Calculated properties

compound  space group  case  functional  remark  result
MgCdGe2As4  I-4  vanadium substituting for Mg  r2SCAN+rVV10 with HSE06 band edges  further charges may be stable  trap level Et − Ev (+/0) 0.61 eV; trap depth Ec − Et (+/0) 0.50 eV
zinc-blende mercury(II) telluride  -  Ru in dilute solid solution  r2SCAN+rVV10  it replaces Hg; with a chemical potential of -0.32 eV for the replaced atom  solution energy relative to the elemental solute 1.49 eV
Mg2ZnSeS2  Cmc21  F substituting for S  r2SCAN with HSE06 band edges  further charges may be stable  trap level Et − Ev (+/-) 2.92 eV; trap depth Ec − Et (+/-) 0.89 eV
m-zirconium(IV) oxide  -  complex of N substituting for O and Al substituting for Zr  HSE06  Al_Zr–N_O(+6) has rearranged away from the named sites; Al_Zr–N_O(+6) may not be converged  metastable trap level Et − Ev (6+/5+) 1.12 eV; metastable trap depth Ec − Et (6+/5+) 4.09 eV
Ca3MoO6  R-3  (11-20) surface, ending in CaO (out of CaO2) over 2 O, Ca, 2 O, 2 Mo, 2 O, Ca, 2 O, CaO2 and 2 Ca and, on the other side, ending in O (out of CaO2) over 2 Ca  r2SCAN  -  surface energy averaged over both terminations 0.94 J/m^2; height of occupied surface states above the valence-band maximum (VBM) 0.39 eV; mean surface stress (fxx + fyy)/2 (tension positive) 0.3 N/m
Sc4CON2  I4/mmm  (101) surface, ending in half a plane of ScO over ScN  r2SCAN  -  Sc surface-atom displacement along the outward normal, referenced to the slab center -0.12 Å; O surface-atom displacement along the outward normal, referenced to the slab center -0.06 Å
β-Si3N4  P63/m  Mg on Si's site next to a vacancy of N  HSE06  shallow levels aren't counted  highest stable charge state 1 e; minimum stable defect charge q -3 e
LaGa2Al2  I4/mmm  (112) face, Ga-terminated, with LaAl2 beneath  r2SCAN  -  surface formation energy 0.80 J/m^2
La2O2Se  P-3m1  (01-11) surface, ending in O over La, from the bulk band edges  r2SCAN  -  E_vac − E_CBM 2.16 eV
CaTiGeO5  C2/c  (100) face, O-terminated, with O and CaTiGeO beneath  r2SCAN  -  height of occupied surface states above the valence-band maximum (VBM) 0.46 eV; isotropic part of the surface stress tensor (positive for tension) 2.2 N/m
HfS2  R-3m  (0001) surface, ending in S over Hf, from the bulk band edges  HSE06  -  valence band maximum below the vacuum level 6.92 eV
monoclinic HfO2  P21/c  Nb on Hf's site next to Sc on Hf's site  r2SCAN  -  lowest calculated energy vs. the NN pair (charge 0, separation 4.54 Å) 0.13 eV
chalcopyrite CuGaTe2  I-42d  (110) surface, ending in CuGaTe2 over CuGaTe2, from the bulk band edges  r2SCAN+rVV10  -  valence band maximum below the vacuum level 4.76 eV
Ba5Si2N6  P212121  Al substituting for Si, Wyckoff site 4a, x = 0.19, y = 0.38, z = 0.15  r2SCAN with HSE06 band edges  -  unpaired electron number in the q = +2 state 1; unpaired electron number in the q = +1 state 0.00; unpaired electron number in the q = 0 state 1; unpaired electron number in the q = -1 state 0.00
AgBiZrS4  Imma  (010) face, terminated by a half-occupied layer of Bi, with S beneath, from the bulk band edges  r2SCAN  -  E_vac − E_CBM 4.16 eV
Fe3Se4  C2/m  (20-1) surface, ending in Se over Se and Fe  r2SCAN  -  sphere-integrated magnetic moment of the topmost iron atoms 3.10 Bohr magnetons